TeSe2O6 (P21/c), (001) surface by DD-RSH-CAM, as a correction to r2SCAN (remark: the crystal distorts in a learned potential) -> electron affinity (EA) from the DD-RSH-CAM hybrid functional 3.29 eV, DD-RSH-CAM ionization energy (IE) of the lowest-energy facet 7.09 eV
Cs8Pb7SnO12 (P1), (011) surface by DD-RSH-CAM, as a correction to r2SCAN (remark: about 0.4 eV more on a face of like energy) -> electron affinity (EA) from the DD-RSH-CAM hybrid functional 0.06 eV, DD-RSH-CAM ionization energy (IE) of the lowest-energy facet 4.19 eV
Cs2SnF4 (Fmm2), (100) surface by DD-RSH-CAM, as a correction to r2SCAN (remark: the crystal distorts in a learned potential) -> electron affinity (EA) from the DD-RSH-CAM hybrid functional 0.19 eV, DD-RSH-CAM ionization energy (IE) of the lowest-energy facet 6.70 eV
indium oxide (Pnma), (010) surface by DD-RSH-CAM, as a correction to r2SCAN -> electron affinity (EA) from the DD-RSH-CAM hybrid functional 4.51 eV, DD-RSH-CAM ionization energy (IE) of the lowest-energy facet 6.75 eV; vs experimental value: In2O3 (Ia-3): electron affinity 4.45 eV, ionisation energy 8.15 eV
Mg11Al2O2(NH)2(CN2)9Cl2 (P-3m1), (0001) surface by DD-RSH-CAM, as a correction to r2SCAN+rVV10 (remark: the crystal distorts in a learned potential) -> electron affinity (EA) from the DD-RSH-CAM hybrid functional 0.09 eV, DD-RSH-CAM ionization energy (IE) of the lowest-energy facet 2.39 eV
Ba2PbB6O12 (R-3), (0001) surface by DD-RSH-CAM, as a correction to r2SCAN -> electron affinity (EA) from the DD-RSH-CAM hybrid functional -0.51 eV
BaSrAl2Ge2N6 (P21), (101) surface by DD-RSH-CAM, as a correction to r2SCAN -> electron affinity (EA) from the DD-RSH-CAM hybrid functional -0.33 eV, DD-RSH-CAM ionization energy (IE) of the lowest-energy facet 4.41 eV